Calculated properties

| Formula | Symmetry | Functional | Remark | Hole mass (harmonic mean over directions) [m_e] |
|---|---|---|---|---|
| monoclinic Mg2 S3 Te1 Zn2 | Cm, #8 | DFT-HSE06 | doubtful | 0.460 |